DFT results

CH2CNH adsorbed on Rh(111); RPBE//rev-vdW-DF2 (remark: the same calculation in rev-vdW-DF2 missed its lab check on binding energies); harmonic free energy of adsorption at 10 Pa and 200 °C 0.17 eV; harmonic free energy of adsorption at 10 Pa and 300 °C 0.46 eV; harmonic free energy of adsorption at 10 Pa and 400 °C 0.74 eV
CH3CH(CH3)OH/Co(0001) adsorption system; optB88-vdW//rev-vdW-DF2 (remark: the same calculation in rev-vdW-DF2 missed its lab check on binding energies); harmonic free energy of adsorption at 10 Pa and 200 °C 0.45 eV; harmonic free energy of adsorption at 10 Pa and 300 °C 0.69 eV; harmonic free energy of adsorption at 10 Pa and 400 °C 0.93 eV
dmbd adsorbed on Ru(0001), dmbd: 2,3-dimethylbutadiene; optB88-vdW//rev-vdW-DF2 (remark: the same calculation in rev-vdW-DF2 missed its lab check on binding energies); harmonic free energy of adsorption at 10 Pa and 200 °C -0.96 eV; harmonic free energy of adsorption at 10 Pa and 300 °C -0.66 eV; harmonic free energy of adsorption at 10 Pa and 400 °C -0.37 eV
SiH3I adsorbed on Si-terminated IrSi(011) (axes b < a < c); optB88-vdW//rev-vdW-DF2 (remark: the same calculation in rev-vdW-DF2 missed its lab check on binding energies; some starts fell apart, so it may be short-lived); harmonic free energy of adsorption at 10 Pa and 200 °C 0.57 eV; harmonic free energy of adsorption at 10 Pa and 300 °C 0.80 eV; harmonic free energy of adsorption at 10 Pa and 400 °C 1.03 eV
SiH3OC(CF3)(CHC(CF3)(O)) adsorbate on Cu(111); optB88-vdW//rev-vdW-DF2 (remark: the same calculation in rev-vdW-DF2 missed its lab check on binding energies); harmonic free energy of adsorption at 10 Pa and 200 °C 0.47 eV; harmonic free energy of adsorption at 10 Pa and 300 °C 0.77 eV; harmonic free energy of adsorption at 10 Pa and 400 °C 1.07 eV
BF3/Ir(211) adsorption system; optB88-vdW//rev-vdW-DF2 (remark: the same calculation in rev-vdW-DF2 missed its lab check on binding energies); harmonic free energy of adsorption at 10 Pa and 200 °C 0.73 eV; harmonic free energy of adsorption at 10 Pa and 300 °C 0.93 eV; harmonic free energy of adsorption at 10 Pa and 400 °C 1.13 eV
adsorbed CH2NH on the silicon-terminated (210) surface of HfSi (indexed with b < c < a); r2SCAN+rVV10//rev-vdW-DF2 (remark: the same calculation in rev-vdW-DF2 missed its lab check on binding energies); harmonic free energy of adsorption at 10 Pa and 200 °C -0.66 eV; harmonic free energy of adsorption at 10 Pa and 300 °C -0.39 eV; harmonic free energy of adsorption at 10 Pa and 400 °C -0.12 eV
W(110) slab with adsorbed atomic Br; optB88-vdW//rev-vdW-DF2 (remark: the same calculation in rev-vdW-DF2 missed its lab check on binding energies); harmonic free energy of adsorption at 10 Pa and 200 °C -2.83 eV; harmonic free energy of adsorption at 10 Pa and 300 °C -2.62 eV; harmonic free energy of adsorption at 10 Pa and 400 °C -2.41 eV